Simulation summary

| compound | space group | case | functional | remark | theoretical electronic band gap [eV] | expt. |
|---|---|---|---|---|---|---|
| (110)-oriented cubic SrCaAuAg surface | F-43m, #216 | film thickness 10.5 Å | HISS | - | 0.0 | - |
| Sn | - | film with its surfaces parallel to the (110) planes, ~8 Å thick | DFT-r2SCAN | - | 0.0 | - |
| Sr6Sb3O2 | - | (101) film, about 15 Å thick (on the ordered crystal's own axes), with C for the outermost O | vdW-DF2 | - | 0.0 | - |
| monoclinic ordered PdGeSe0.5S0.5 | P21, #4 | - | DFT-HSE06 | - | 0.2 | - |
| (110)-oriented tetragonal Ir4Ni5 surface | I4/mmm, #139 | film thickness 16.5 Å | HSE03 | - | 0.0 | - |
| (100)-oriented tetragonal CoPt2 surface | I4/mmm, #139 | film thickness 4.0 Å | HISS | - | 0.0 | - |
| MgHg2SeTe2 | Cm | (010) surface, 4.5 Å film | HISS+SOC | - | 2.7 | - |
| hexagonal Ca6AuSb2 | P-62m, #189 | - | DFT-r2SCAN | - | 0.0 | - |
| (001)-oriented orthorhombic CoTeO3 surface | Pnma, #62 | film thickness 10.5 Å | HISS | not the ground state | 4.8 | - |
| (100)-oriented orthorhombic ZnTa2O6 surface | Imm2, #44 | film thickness 5.6 Å | DFT-HSE06 | - | 5.4 | bulk ZnTa2O6 (Pbcn): band gap 4.36 eV |
| Ca7ZnRu2O12 | R32 | - | DFT-PBEsol | - | 0.0 | - |
| (001)-oriented orthorhombic Zr6N2O surface | Pnnm, #58 | film thickness 19.5 Å | DFT-HSE06 | - | 0.0 | - |
| (110)-oriented orthorhombic NbPtSi surface | Pnma, #62 | film thickness 9.8 Å | DFT-HSE06 | - | 0.0 | - |
| In2GaP2As | Cm | (010) surface, 6.1 Å film | DFT (LDA) | - | 0.5 | - |
| (010)-oriented monoclinic CoPTe surface | P21/c, #14 | film thickness 8.7 Å | DFT-PBEsol | - | 0.0 | - |
| orthorhombic ZrNiBi | Cmcm, #63 | nanosheet, 2-layer | HSE06+D3(BJ) | - | 0.0 | - |